Simulation summary

B2GP-PLYP-D3(BJ)//ωB97X-D3(BJ) predicts that the dissociative attachment process e + SiClI2 → Cl + SiI2⁻ in the gas phase (remark: not checked against measurements) has a reaction threshold energy from thermochemistry at 0 K of 1.21 eV.